{"compound": "m-HfO2", "system": "niobium replacing hafnium adjacent to indium replacing hafnium (Nb_Hf–In_Hf), charge +1, spin 1/2, about C1 symmetry, nucleus: O with 2 Hf at 2.14 to 2.23 Å and 1 In at 2.21 Å, with the most spin", "method": "hybrid DFT (HSE06)", "integrated p spin density inside the atomic PAW sphere [electrons]": 0.673}
{"compound": "monoclinic ZrO2", "space_group": "P21/c", "system": "lead replacing zirconium (Pb_Zr), charge -1, spin 1/2, about C1 symmetry, nucleus: O with 2 Zr at 2.00 to 2.10 Å and 1 Pb at 2.19 Å, 2.19 Å from the atom with the most spin", "method": "hybrid DFT (HSE06)", "remark": "this charge is never the stable one", "integrated p spin density inside the atomic PAW sphere [electrons]": 0.077}
{"compound": "alpha-quartz SiO2", "system": "interstitial potassium atom adjacent to carbon replacing silicon (K_i–C_Si), charge 0, spin 1/2, about C1 symmetry, nucleus: O with 1 C at 1.31 Å and 1 Si at 1.62 Å, 1.31 Å from the atom with the most spin", "method": "hybrid DFT (HSE06)", "integrated p spin density inside the atomic PAW sphere [electrons]": 0.059}
{"compound": "α-Al2O3", "space_group": "R-3c", "system": "N on O's site next to Zr on Al's site, charge +1, spin 1/2, about C1 symmetry, nucleus: O with 3 Al at 1.85 to 2.01 Å and 1 Zr at 1.97 Å, 4.07 Å from the atom with the most spin", "method": "hybrid DFT (HSE06)", "integrated p spin density inside the atomic PAW sphere [electrons]": 0.014}
{"compound": "AlN (aluminum nitride)", "system": "interstitial nitrogen adjacent to scandium replacing aluminum (N_i–Sc_Al), charge +1, spin 1, about Cs symmetry, nucleus: N with 4 Al at 1.84 to 1.91 Å, 2.72 Å from the atom with the most spin, mean of 2 alike", "method": "hybrid DFT (HSE06)", "integrated p spin density inside the atomic PAW sphere [electrons]": 0.020}
{"compound": "monoclinic Ga2O3", "system": "lithium replacing gallium adjacent to iron replacing gallium (Li_Ga–Fe_Ga), charge +1, spin 3, on the Ga site with 4 O at a mean 1.84 Å and the Ga site with 6 O at a mean 2.00 Å, about C1 symmetry, nucleus: O with 1 Fe at 1.71 Å, 1 Li at 1.96 Å and 1 Ga at 2.04 Å, 1.71 Å from the atom with the most spin", "method": "hybrid DFT (HSE06)", "integrated p spin density inside the atomic PAW sphere [electrons]": 0.074}
{"compound": "wurtzite GaN", "space_group": "P63mc", "system": "Mn on Ga's site next to S on N's site, charge 0, spin 5/2, about Cs symmetry, nucleus: N with 3 Ga at 1.91 Å and 1 Mn at 2.03 Å, 2.03 Å from the atom with the most spin", "method": "hybrid DFT (HSE06)", "integrated p spin density inside the atomic PAW sphere [electrons]": 0.019}